DFT results

r2SCAN+rVV10 gives V(CN2)F (Cmcm, orthorhombic) a 3d orbital population per V atom (occupied states) of 3.2, a mean energy of the filled vanadium 3d states measured from the valence band edge of -2.60 eV, a 2p orbital population per C atom (occupied states) of 1.8, a mean energy of the filled carbon 2p states measured from the valence band edge of -6.15 eV, a 2p orbital population per N atom (occupied states) of 3.9 and a mean energy of the filled nitrogen 2p states measured from the valence band edge of -5.10 eV. r2SCAN+rVV10 predicts that C8H12Cl2CuN6 (P21/c, monoclinic) has a first-neighbor distance r(C–H) of 1.07 Å, a first-neighbor distance r(C–N) of 1.32 Å, a first-neighbor distance r(Cu–N) of 1.98 Å and a first-neighbor distance r(Cu–Cl) of 2.31 Å. r2SCAN+rVV10 gives Sr5Au2N2 (C2/m, monoclinic) an average interband contribution to Im(ε) in the 800–2500 nm range of 12. DFT (r2SCAN) predicts that ScAg2Ga (P63/mmc, hexagonal) has an interband imaginary permittivity ε″ at 0.5 eV of 58, an interband imaginary permittivity ε″ at 0.75 eV of 40, an interband imaginary permittivity ε″ at 1 eV of 23, an interband imaginary permittivity ε″ at 1.25 eV of 15, an interband imaginary permittivity ε″ at 1.5 eV of 12 and an interband imaginary permittivity ε″ at 2 eV of 19. r2SCAN+rVV10 gives NiVSe2 (P21/c, monoclinic) a Bader volume averaged over Ni sites of 11.6 Å³, a Bader volume averaged over V sites of 10.1 Å³ and a Bader volume averaged over Se sites of 25.6 Å³. DFT (r2SCAN) predicts that antimony-121 Mössbauer spectra of TlUSbO6 (Imma, orthorhombic) has a Sb Mössbauer isomer shift with respect to InSb of 8.37 mm/s, a Sb Mössbauer quadrupole coupling constant e²qQ of 0.95 mm/s, an electric field gradient (EFG) Vzz at antimony nuclei of -2.16 ×10²¹ V/m² and an EFG asymmetry (Sb) of 0.82. DFT (r2SCAN) predicts that Ca3Mg4 (I4/mmm, tetragonal) has a CIELAB lightness L* of 90, a CIELAB a* of 0.00, a b* of 0.00 and a CIELAB chroma C* of 1. DFT (r2SCAN) predicts that Ba2In3Sn4 (Cmce, orthorhombic) has an atomic volume of 30.6 A^3/atom. DFT (r2SCAN) gives PbGaIO6 (P312, trigonal) a ΔEf of -1.08 eV atom⁻¹. r2SCAN+rVV10 predicts that MnTc2O8 (C2/m) has an electron effective mass me* along the b direction of 1.2 mₑ, an electron effective mass along a direction 8° from [100] of 1.5 mₑ and an electron effective mass at 8° from c* of 4.0 mₑ. r2SCAN+rVV10 predicts that K2Na2CeS4 (C2/m, monoclinic) has an atomic volume of 28.8 A^3/atom. r2SCAN+rVV10 predicts that C4H6N2OS (P212121, orthorhombic) has an average C Bader charge of 0.38 e, an average H Bader charge of 0.18 e, an average O Bader charge of -1.34 e, an average N Bader charge of -1.32 e and an average S Bader charge of 1.39 e. r2SCAN+rVV10 gives C6H16FeN2O6P2 (P-1, triclinic) an average N Bader charge of -0.09 e, an average H Bader charge of 0.21 e, an average Fe Bader charge of 0.74 e, an average C Bader charge of -0.24 e, an average P Bader charge of 1.65 e and an average O Bader charge of -0.97 e. r2SCAN+rVV10 gives Rb2MoO2S2 (C2/c, monoclinic) a first-neighbor distance r(Mo–O) of 1.75 Å, a first-neighbor distance r(Mo–S) of 2.22 Å and a first-neighbor distance r(Rb–O) of 2.85 Å. r2SCAN+rVV10 predicts that Fr3H2F (Immm, orthorhombic) has an atomic volume of 30.9 A^3/atom. DFT (r2SCAN) predicts that Y2Ag2Al3 (Cmcm, orthorhombic) has a 4d orbital population per Y atom (occupied states) of 2.1, a band center ε_4d − EF of occupied Y states of -1.79 eV, a 4d orbital population per Ag atom (occupied states) of 9.7, a band center ε_4d − EF of occupied Ag states of -5.34 eV, a 3p orbital population per Al atom (occupied states) of 2.5 and a band center ε_3p − EF of occupied Al states of -2.23 eV. DFT (r2SCAN) gives Li2HgZrF8 (I-4, tetragonal) an electron effective mass of 1.10 mₑ. DFT (r2SCAN) gives Zr2Ru5ZnB2 (P4/mbm) an atomic volume of 13.3 A^3/atom. r2SCAN+rVV10 gives TlScSn2Cl8 (P-1, triclinic) an electric field gradient (EFG) Vzz at thallium nuclei of -10.5 ×10²¹ V/m², an EFG asymmetry (Tl) of 0.18, an electric field gradient (EFG) Vzz at scandium nuclei of 2.38 ×10²¹ V/m², an EFG asymmetry (Sc) of 0.72, an absolute value of the nuclear quadrupole coupling constant of scandium of 12.7 MHz and a highest pure quadrupole resonance frequency of scandium of 2.57 MHz. DFT (r2SCAN) gives YbB4 (P4/mbm) a free-carrier plasma frequency of 1.60 eV, a √⟨v_F²⟩ of 1.58 ×10⁵ m/s, a λ × ρ0 of 37.3 ×10⁻¹⁶ Ω m², a minimum plasma energy ħω_p of 1.56 eV, a largest intraband plasma frequency of 1.62 eV and a best-axis ρλ of 32.5 ×10⁻¹⁶ Ω m². r2SCAN+U+rVV10 predicts that Al2TiCl8 (P21/c, monoclinic) has an E_hull of 21 meV atom⁻¹ and a D_calc of 2.25 g/cm3. DFT (r2SCAN) gives Fe2TiSn (P4/mmm, tetragonal) a reflectivity (450 nm) of 44 %, a reflectivity (550 nm) of 53 %, a reflectivity (633 nm) of 57 % and a reflectivity (650 nm) of 58 %. r2SCAN shifted to the HSE06 gap predicts that KV5Se8 (Cm, monoclinic) has a 589 nm index of refraction with vibration direction nearly normal to (001) of 2.86, a refractive index at 589 nm for light polarized along b of 3.12 and a refractive index at 589 nm for light polarized at 5° to a of 3.20. DFT (r2SCAN) gives CaPd4Al8 (I4/mmm, tetragonal) a first-neighbor distance r(Pd–Al) of 2.59 Å, a first-neighbor distance r(Al–Al) of 2.67 Å and a first-neighbor distance r(Ca–Al) of 3.07 Å.